Computed values

With rev-vdW-DF2, we obtain for the transition state for diffusion of F into the Si-terminated IrSi(011) surface (axes b < a < c, the most weakly bound atom of an adsorbed layer of 5.1 F atoms/nm² (4 per cell), with the others left on the surface, between its most stable site up to 2.15 Å deep and that 2.15 to 4.3 Å deep) (remark: a whole plane shifted sideways, so it may depend on the slab's size) a largest F-induced displacement of a host atom (all F atoms in the cell combined) of 0.83 angstrom and a total strain energy of the substrate in the simulation cell, arising from all its F atoms of 3.18 eV. With RPBE//r2SCAN+rVV10, we obtain for the reaction Ga-O-H* + Ti(OMe)4 → Ga-O-Ti(OMe)3* + MeOH (next cycle's ligand exchange; following O-H* + GaMe3 → O-GaMe2* + CH4 and then O-GaMe2* + H2O → O-GaMe(OH)* + CH4 and then O-GaMe(OH)* + H2O → O-Ga(OH)2* + CH4; the grafted Ga is bonded to one O and one OH of the surface) on hydroxylated α-cristobalite SiO2(101) (single silanols, 4.9 OH/nm²) (1.63 nm² cell) (remark: r2SCAN+rVV10 missed its lab check on barriers; the reference surface relaxed to a lower form; the starting fragment isn't quite the equation's) a ΔETS (vs. separated reactants) of 0.42 eV and a back-reaction barrier from the surface-bound products of 0.24 eV.